{"compound": "elementary step chain-C6* → CCCC* + C2* over Ru(0001)", "system": "chain-C6: a chain of bare carbon atoms", "method": "harmonic transition-state theory on r2SCAN+rVV10//rev-vdW-DF2", "remark": "the same calculation in rev-vdW-DF2 missed its lab check on barriers", "log10 of the forward rate constant in s⁻¹ (200 °C)": -1.8, "log10 of the forward rate constant in s⁻¹ (300 °C)": 0.6, "log10 of the forward rate constant in s⁻¹ (400 °C)": 2.4, "log10 of the backward rate constant in s⁻¹ (300 °C, per site at unit coverages)": 0.4}